Computed values

Within r²SCAN+rVV10, NiAl(110) on C(111) (diamond structure) is found to have an interfacial spacing d of 1.95 Å.

Within r²SCAN, a Rh3Te2 contact to AlN(10-10) is found to have an areal energy density of the interface of 2.08 J/m².

a MgGa2 contact to AlGaN2(0001) was studied in r²SCAN, where its areal energy density of the interface equals 0.94 J/m².

Si→P substitution at the PtSi(001)/Si(001) junction interface (0.84·10¹⁴ at./cm²) was studied in HSE06 (remark: an idealized interface; the same calculation in r2SCAN failed its lab check), where its relative energy when substituting for Si in the bulk-like region of Si (main interface site = 0) equals 0.98 eV, its E(Si site, 3rd atomic layer of Si) − E(main interface site) equals 0.15 eV, its energy change on moving the impurity from the main interface site to a substitutional site in the second atomic layer of Si equals 0.03 eV, its ΔE vs. main interface site (Si site, atomic layer 1 of Si) equals 0.00 eV and its energy for Si-site substitution in the PtSi interior with respect to the main interfacial site equals 2.02 eV.

Within HSE06 + spin-orbit coupling, a Ga0.375Al0.625Sb/AlSb heterostructure on a (001) Ga0.375Al0.625Sb substrate is found to have a conduction band lineup (AlSb measured from Ga0.375Al0.625Sb) of 0.032 eV, a valence band lineup (Ga0.375Al0.625Sb measured from AlSb) of 0.169 eV, a computed band gap E_g of Ga0.375Al0.625Sb of 1.310 eV and a computed band gap E_g of AlSb of 1.511 eV.

Within r²SCAN+rVV10, CoAl(110) bonded to Sc-terminated ScB2(0001) (aluminium diboride type) is found to have a work of separation of 3.75 J/m², a work of adhesion (lesser of the work of separation and twice the metal surface energy) of 3.75 J/m², an equilibrium wetting angle θ_eq of 66 ° and an interfacial spacing d of 2.42 Å.

Ti3Al(10-10) [P63/mmc] on a TiO2(101) [I41/amd] substrate was studied in r²SCAN+rVV10 (remark: this method failed a lab check: work of separation), where its work of separation equals 2.56 J/m².

Within r²SCAN+rVV10, R-3m LiPb(10-11) on Pm-3m ZrRh3(100) is found to have a work of separation of 2.78 J/m², a d_min (film–substrate) of 2.61 Å and a contact potential difference V_CPD of -0.73 eV.